DFT results

| Crystal | Space group | Case | Theory | Remark | Isotropic ¹¹⁹Sn hyperfine coupling constant A_iso [MHz] | ¹¹⁹Sn dipolar hyperfine coupling T (A∥ = a_iso + 2T) [MHz] |
|---|---|---|---|---|---|---|
| monoclinic InGaZnO4 | P2/m, #10 | Li incorporated on the Zn sublattice next to Sn incorporated on the Ga sublattice, Ga and Zn ordered in rows, charge +1, spin 1/2, about C1 symmetry, nucleus: Sn with 5 O at 1.96 to 2.08 Å, part of the defect, 4.14 Å from the atom with the most spin | PBEsol on HSE06 geometries | the isotropic part lacks core polarization | 10.2 | -0.24 |
| rutile SnO2 | - | Tc incorporated on the Sn sublattice, charge +1, spin 1, about C2h symmetry, nucleus: Sn with 6 O at 2.05 to 2.13 Å, 3.74 Å from the atom with the most spin, mean of 2 alike | DFT-HSE06 | the isotropic part lacks core polarization | -42.1 | -2.57 |